Computed values

Formula & Symmetry & Functional & Result \\
\hline
tetragonal Zr$_3$TaPd$_{12}$ & P4/mmm, tetragonal & r2SCAN & Zr 4d PDOS per atom integrated over occupied states 2.8; DOS-weighted average of E − E$_F$ over occupied Zr 4d states -4.12 eV; Ta 5d PDOS per atom integrated over occupied states 3.7; DOS-weighted average of E − E$_F$ over occupied Ta 5d states -3.80 eV; Pd 4d PDOS per atom integrated over occupied states 9.2; DOS-weighted average of E − E$_F$ over occupied Pd 4d states -4.28 eV \\
monoclinic K$_2$HgPdBr$_6$ & P2$_1$/c, monoclinic & r2SCAN+rVV10 & K 3p PDOS per atom integrated over occupied states 6.0; occupied K 3p band center relative to the valence band maximum -12.90 eV; Hg 5d PDOS per atom integrated over occupied states 9.9; occupied Hg 5d band center relative to the valence band maximum -6.52 eV; Pd 4d PDOS per atom integrated over occupied states 8.9; occupied Pd 4d band center relative to the valence band maximum -1.94 eV \\
rhombohedral ZnCr$_2$GeO$_6$ & R3, rhombohedral & r2SCAN+U & Ge 4p PDOS per atom integrated over occupied states 0.9; occupied Ge 4p band center relative to the valence band maximum -5.43 eV; O 2p PDOS per atom integrated over occupied states 5.1; occupied O 2p band center relative to the valence band maximum -3.65 eV \\
rhombohedral Zr$_8$C$_3$ON$_4$ & R$\bar{3}$m, rhombohedral & r2SCAN & Zr 4d PDOS per atom integrated over occupied states 2.6; DOS-weighted average of E − E$_F$ over occupied Zr 4d states -4.05 eV; C 2p PDOS per atom integrated over occupied states 3.3; DOS-weighted average of E − E$_F$ over occupied C 2p states -3.59 eV; O 2p PDOS per atom integrated over occupied states 4.9; DOS-weighted average of E − E$_F$ over occupied O 2p states -6.76 eV \\
monoclinic Zn$_2$Al$_5$ & C2/c, monoclinic & r2SCAN & Zn 3d PDOS per atom integrated over occupied states 9.9; DOS-weighted average of E − E$_F$ over occupied Zn 3d states -7.94 eV; Al 3p PDOS per atom integrated over occupied states 2.3; DOS-weighted average of E − E$_F$ over occupied Al 3p states -4.44 eV \\
tetragonal Y$_2$Rh$_5$AgB$_2$ & P4/mbm, tetragonal & r2SCAN & Y 4d PDOS per atom integrated over occupied states 2.0; DOS-weighted average of E − E$_F$ over occupied Y 4d states -3.09 eV; Rh 4d PDOS per atom integrated over occupied states 8.3; DOS-weighted average of E − E$_F$ over occupied Rh 4d states -2.71 eV; Ag 4d PDOS per atom integrated over occupied states 9.8; DOS-weighted average of E − E$_F$ over occupied Ag 4d states -4.53 eV \\
BiSc2TeO8 & Cmmm & r2SCAN & Te 5s PDOS per atom integrated over occupied states 0.7; DOS-weighted average of E − E$_F$ over occupied Te 5s states -10.75 eV; Te 5p PDOS per atom integrated over occupied states 1.2; DOS-weighted average of E − E$_F$ over occupied Te 5p states -6.73 eV; O 2p PDOS per atom integrated over occupied states 5.0; DOS-weighted average of E − E$_F$ over occupied O 2p states -3.55 eV \\
PdIn4Ga & I41/amd & r2SCAN & Ga 4s PDOS per atom integrated over occupied states 1.1; DOS-weighted average of E − E$_F$ over occupied Ga 4s states -6.51 eV; Ga 4p PDOS per atom integrated over occupied states 2.3; DOS-weighted average of E − E$_F$ over occupied Ga 4p states -3.55 eV \\
orthorhombic LiTl$_2$Cl$_3$ & Pnma, orthorhombic & r2SCAN+rVV10 & Tl 6s PDOS per atom integrated over occupied states 1.9; occupied Tl 6s band center relative to the valence band maximum -3.36 eV; Tl 6p PDOS per atom integrated over occupied states 0.8; Cl 3p PDOS per atom integrated over occupied states 5.5; occupied Cl 3p band center relative to the valence band maximum -2.19 eV \\
rhombohedral YAsO$_3$ & R$\bar{3}$, rhombohedral & r2SCAN+rVV10 & O 2p PDOS per atom integrated over occupied states 4.9; occupied O 2p band center relative to the valence band maximum -2.26 eV \\
PdSb2O6 & P321 & r2SCAN & O 2p PDOS per atom integrated over occupied states 5.0; DOS-weighted average of E − E$_F$ over occupied O 2p states -4.36 eV \\
Li2UO3 & Cmmm & r2SCAN+U & U 6d PDOS per atom integrated over occupied states 1.5; occupied U 6d band center relative to the valence band maximum -5.24 eV; U 5f PDOS per atom integrated over occupied states 2.8; occupied U 5f band center relative to the valence band maximum -1.28 eV; O 2p PDOS per atom integrated over occupied states 4.9; occupied O 2p band center relative to the valence band maximum -4.39 eV \\